{"compound": "AgLuS2", "space_group": "I4_1md, tetragonal", "method": "r2SCAN+rVV10", "lowest optical vibration [cm⁻¹]": 9, "highest vibration at Γ, with the longitudinal shift [cm⁻¹]": 324, "frequency of Ag in step with its own copies [cm⁻¹]": 59}
{"compound": "rhombohedral GeSe", "method": "r2SCAN+rVV10", "lowest optical vibration [cm⁻¹]": 110, "highest vibration at Γ, with the longitudinal shift [cm⁻¹]": 202}
{"compound": "TlScTe2", "space_group": "R-3m, rhombohedral", "method": "r2SCAN+rVV10", "lowest optical vibration [cm⁻¹]": 45, "highest vibration at Γ, with the longitudinal shift [cm⁻¹]": 250, "frequency of Tl in step with its own copies [cm⁻¹]": 46}
{"compound": "TiNiAs", "space_group": "Pnma, orthorhombic", "method": "r²SCAN", "lowest optical vibration [cm⁻¹]": 98, "highest vibration at Γ, without the longitudinal shift [cm⁻¹]": 303, "root-mean-square frequency of the vibrations [cm⁻¹]": 211}
{"compound": "Na2PtSe2", "space_group": "Cmc21", "method": "r2SCAN+rVV10", "lowest optical vibration [cm⁻¹]": 24, "highest vibration at Γ, with the longitudinal shift [cm⁻¹]": 241, "total width of the hyperbolic ranges [cm⁻¹]": 83}
{"compound": "Cs2NaBiCl6", "space_group": "Fm-3m", "method": "r2SCAN+rVV10", "lowest optical vibration [cm⁻¹]": -18, "top vibration frequency [cm⁻¹]": 287}
{"compound": "CaPtSi3", "space_group": "I4mm", "method": "r²SCAN", "lowest optical vibration [cm⁻¹]": 127, "highest vibration at Γ, without the longitudinal shift [cm⁻¹]": 396, "frequency of Ca with the other atoms held [cm⁻¹]": 163}
{"compound": "TlPdPS4", "space_group": "P4_2/mcm, tetragonal", "method": "r2SCAN+rVV10", "lowest optical vibration [cm⁻¹]": 23, "highest vibration at Γ, with the longitudinal shift [cm⁻¹]": 604, "frequency of Tl in step with its own copies [cm⁻¹]": 38}
{"compound": "BaV2O6", "space_group": "C2/m", "method": "r2SCAN+rVV10", "lowest optical vibration [cm⁻¹]": 93, "highest vibration at Γ, with the longitudinal shift [cm⁻¹]": 965, "total width of the hyperbolic ranges [cm⁻¹]": 777}
{"compound": "CsBa2LuS4", "space_group": "Cmmm", "method": "r2SCAN+rVV10", "lowest optical vibration [cm⁻¹]": 50, "top vibration frequency [cm⁻¹]": 275}
{"compound": "Rb2KAs", "space_group": "Fm-3m", "method": "r2SCAN+rVV10", "lowest optical vibration [cm⁻¹]": 59, "highest vibration at Γ, with the longitudinal shift [cm⁻¹]": 124, "frequency of K in step with its own copies [cm⁻¹]": 74}
{"compound": "K2MgBr4", "space_group": "I4/mmm", "method": "r2SCAN+rVV10", "lowest optical vibration [cm⁻¹]": 41, "highest vibration at Γ, with the longitudinal shift [cm⁻¹]": 288, "total width of the hyperbolic ranges [cm⁻¹]": 127}
{"compound": "rhombohedral CaUO4", "method": "r2SCAN+rVV10", "lowest optical vibration [cm⁻¹]": 165, "highest vibration at Γ, with the longitudinal shift [cm⁻¹]": 760, "total width of the hyperbolic ranges [cm⁻¹]": 449}
{"compound": "Na3Li4Cu18", "space_group": "P4/mmm", "method": "r²SCAN", "lowest optical vibration [cm⁻¹]": 22, "highest vibration at Γ, without the longitudinal shift [cm⁻¹]": 466, "frequency of Na in step with its own copies [cm⁻¹]": 81}
{"compound": "TlAu3Se2", "space_group": "P-3m1, trigonal", "method": "r2SCAN+rVV10", "lowest optical vibration [cm⁻¹]": 20, "highest vibration at Γ, with the longitudinal shift [cm⁻¹]": 250, "frequency of Tl in step with its own copies [cm⁻¹]": 31}
{"compound": "LiSrBr3", "space_group": "Cmcm, orthorhombic", "method": "r2SCAN+rVV10", "lowest optical vibration [cm⁻¹]": 62, "highest vibration at Γ, with the longitudinal shift [cm⁻¹]": 345, "total width of the hyperbolic ranges [cm⁻¹]": 218, "lowest polar vibration [cm⁻¹]": 64}
{"compound": "1T-ZrS2", "method": "r2SCAN+rVV10", "lowest optical vibration [cm⁻¹]": 163, "highest vibration at Γ, with the longitudinal shift [cm⁻¹]": 350}
{"compound": "CuIn5S8", "space_group": "F-43m, cubic", "method": "r2SCAN+rVV10", "lowest optical vibration [cm⁻¹]": 51, "highest vibration at Γ, with the longitudinal shift [cm⁻¹]": 369}
{"compound": "Ti2O3(CNO)2", "space_group": "P-1, triclinic", "method": "r2SCAN+rVV10", "lowest optical vibration [cm⁻¹]": 84, "highest vibration at Γ, with the longitudinal shift [cm⁻¹]": 2275, "total width of the hyperbolic ranges [cm⁻¹]": 715, "lowest polar vibration [cm⁻¹]": 84}
{"compound": "Ba(ClO2)2", "space_group": "C2/m, monoclinic", "method": "r2SCAN+rVV10", "lowest optical vibration [cm⁻¹]": 63, "highest vibration at Γ, with the longitudinal shift [cm⁻¹]": 905, "total width of the hyperbolic ranges [cm⁻¹]": 246, "lowest polar vibration [cm⁻¹]": 114}
{"compound": "BaPtSe6", "space_group": "R-3, rhombohedral", "method": "r2SCAN+rVV10", "lowest optical vibration [cm⁻¹]": 58, "highest vibration at Γ, with the longitudinal shift [cm⁻¹]": 271, "frequency of Ba in step with its own copies [cm⁻¹]": 76}
{"compound": "antiperovskite K3OI", "method": "r2SCAN+rVV10", "lowest optical vibration [cm⁻¹]": 77, "highest vibration at Γ, with the longitudinal shift [cm⁻¹]": 314, "frequency of K in step with its own copies [cm⁻¹]": 121}
{"compound": "LiSrBiSe3", "space_group": "Imm2, orthorhombic", "method": "r2SCAN+rVV10", "lowest optical vibration [cm⁻¹]": -81, "highest vibration at Γ, with the longitudinal shift [cm⁻¹]": 255}
{"compound": "CaPb2Cl6", "space_group": "I4/mmm, tetragonal", "method": "r2SCAN+rVV10", "lowest optical vibration [cm⁻¹]": 31, "top vibration frequency [cm⁻¹]": 251}
{"compound": "BaSr3N2Cl2", "space_group": "R3m, rhombohedral", "method": "r2SCAN+rVV10", "lowest optical vibration [cm⁻¹]": 43, "highest vibration at Γ, with the longitudinal shift [cm⁻¹]": 455, "total width of the hyperbolic ranges [cm⁻¹]": 254}
{"compound": "TlPbCl3", "space_group": "Cmcm, orthorhombic", "method": "r2SCAN+rVV10", "lowest optical vibration [cm⁻¹]": 23, "top vibration frequency [cm⁻¹]": 233}
{"compound": "K2Cu5Te5", "space_group": "Cmcm, orthorhombic", "method": "r²SCAN", "lowest optical vibration [cm⁻¹]": 17, "highest vibration at Γ, without the longitudinal shift [cm⁻¹]": 195, "frequency of K in step with its own copies [cm⁻¹]": 89}
{"compound": "Hg2Sn3S8", "space_group": "R-3m, rhombohedral", "method": "r2SCAN+rVV10", "lowest optical vibration [cm⁻¹]": 42, "highest vibration at Γ, with the longitudinal shift [cm⁻¹]": 364}
{"compound": "CdSO4", "space_group": "Cmcm, orthorhombic", "method": "r2SCAN+D4", "lowest optical vibration [cm⁻¹]": 31, "highest vibration at Γ, with the longitudinal shift [cm⁻¹]": 1253, "total width of the hyperbolic ranges [cm⁻¹]": 459, "lowest polar vibration [cm⁻¹]": 31}
{"compound": "Sc(SCN)S", "space_group": "Pmmn, orthorhombic", "method": "r2SCAN+rVV10", "lowest optical vibration [cm⁻¹]": -28, "highest vibration at Γ, with the longitudinal shift [cm⁻¹]": 2023}
{"compound": "Pb2Cu2Te3", "space_group": "Pnma, orthorhombic", "method": "r2SCAN+rVV10", "lowest optical vibration [cm⁻¹]": -21, "highest vibration at Γ, with the longitudinal shift [cm⁻¹]": 231}
{"compound": "Tl3CuI4", "space_group": "I-43m, cubic", "method": "r2SCAN+rVV10", "lowest optical vibration [cm⁻¹]": 22, "highest vibration at Γ, with the longitudinal shift [cm⁻¹]": 110, "frequency of Cu in step with its own copies [cm⁻¹]": 85}